The bound Ar–vacancy pair, with the vacancy on the Au site, in gold dialuminide (Fm-3m) was studied in r²SCAN+rVV10 on rescaled r²SCAN geometries (remark: not checked against measurements), where its log10 of the vacancies per host atom needed to trap half of the Ar (100 °C) equals -34.3, its log10 of the vacancies per host atom needed to trap half of the Ar (400 °C) equals -19.5 and its log10 of the vacancies per host atom needed to trap half of the Ar (800 °C) equals -12.5.